First-principles data

1. TaPtS2Se2 (space group P2/m): rev-vdW-DF2 DOS within ~0.2 eV of EF 0.547 states/eV per atom
2. ScHf2N (space group R3m, #160): AM05 DOS within ~0.2 eV of EF 0.822 states/eV per atom, mean magnitude of the group velocity on the Fermi surface 2.294 10⁵ m/s
3. Al2Ir3Ta (space group P4/mmm, #123), at p = 20 GPa: optB86b-vdW DOS within ~0.2 eV of EF 0.249 states/eV per atom
4. In2Rh4HfSi (space group P4/mmm, #123): r2SCAN+SOC DOS within ~0.2 eV of EF 0.448 states/eV per atom
5. Al3Co3Nb2 (space group P4mm, #99), +2.25% uniaxial deformation along [110]: v2-sregTM DOS within ~0.2 eV of EF 0.705 states/eV per atom
6. TiHfN2 (space group R-3m), at 2 GPa: TM DOS within ~0.2 eV of EF 0.391 states/eV per atom, mean magnitude of the group velocity on the Fermi surface 6.538 10⁵ m/s
7. Ni3Ir5 (space group I-4m2, #119), ε_biax = -0.8% in the (001) plane: HISS+SOC DOS within ~0.2 eV of EF 0.811 states/eV per atom
8. Mo4CuPt2Ni (space group Amm2): TM DOS within ~0.2 eV of EF 1.008 states/eV per atom
9. Pt3IrW4 (space group Fmm2, #42), -0.8% uniaxial deformation along [010]: BEEF-vdW DOS within ~0.2 eV of EF 0.563 states/eV per atom
10. YCo2As2 (space group I4/mmm): DFT (LDA) DOS within ~0.2 eV of EF 0.565 states/eV per atom, degree of spin polarisation around EF -16.66 %, Voigt–Reuss–Hill shear modulus 74.79 GPa, E_VRH 191.8 GPa, c11 254.6 GPa, c12 80.77 GPa
11. Cu3AuSr4 (space group Pmm2, #25): DFT-r2SCAN DOS within ~0.2 eV of EF 0.529 states/eV per atom
12. MgZnSiAl2 (space group I4mm, #107), +3% uniaxial deformation along [110]: vdW-DF2 DOS within ~0.2 eV of EF 0.323 states/eV per atom
13. Mg3Ni2Y (space group P6/mmm, #191): DFT-r2SCAN DOS within ~0.2 eV of EF 0.592 states/eV per atom
14. AlAg6Y2 (space group C2/m, #12): DFT-r2SCAN DOS within ~0.2 eV of EF 0.440 states/eV per atom
15. Al3Co4Nb (space group I4/mmm, #139), ε_biax = +2% in the (001) plane: DFT-PBEsol DOS within ~0.2 eV of EF 0.483 states/eV per atom, degree of spin polarisation around EF 47.69 %, maximum site-projected spin moment 0.561 μB, energy relative to the unstrained structure 8.490 meV/atom, mean in-plane stress (negative in compression) 5.582 GPa
16. AlPt2Ti (space group P4/mmm, #123), with the lattice vectors of TiCu2Al: DFT-PBEsol DOS within ~0.2 eV of EF 0.741 states/eV per atom, mean magnitude of the group velocity on the Fermi surface 3.888 10⁵ m/s
17. niccolite (NiAs): DFT-r2SCAN DOS within ~0.2 eV of EF 0.494 states/eV per atom, mean magnitude of the group velocity on the Fermi surface 6.023 10⁵ m/s
18. TcCuF6 (space group R-3), +1.5% biaxial strain in the (0001) plane: r2SCAN+rVV10 (remark: doubtful: the average over energy may be far from the value at the Fermi level itself, and can even change the other way) DOS within ~0.2 eV of EF 1.515 states/eV per atom
19. TiPt3Au2 (space group Cmmm): rev-vdW-DF2 DOS within ~0.2 eV of EF 0.494 states/eV per atom
20. TaGe (space group P213): revTPSS DOS within ~0.2 eV of EF 0.316 states/eV per atom
21. ZnP2 (space group R3m, #160), ε_biax = +0.5% in the (11-20) plane: DFT (LDA) DOS within ~0.2 eV of EF 0.323 states/eV per atom, mean magnitude of the group velocity on the Fermi surface 9.466 10⁵ m/s, energy relative to the unstrained structure 0.446 meV/atom, mean in-plane stress (negative in compression) 0.951 GPa
22. CuSr2O3 (space group Immm, #71), ε_biax = +3% in the (100) plane: DFT-PBEsol DOS within ~0.2 eV of EF 0.124 states/eV per atom, energy relative to the unstrained structure 19.50 meV/atom, mean in-plane stress (negative in compression) 7.197 GPa
23. LaYTi2O6 (space group P4/mmm): DFT-PBEsol DOS within ~0.2 eV of EF 0.391 states/eV per atom
24. GaAu4Ca2Ge3 (space group P-4m2, #115), at p = 2 GPa: DFT-PBEsol (remark: doubtful: the average over energy may be far from the value at the Fermi level itself, and can even change the other way) DOS within ~0.2 eV of EF 0.393 states/eV per atom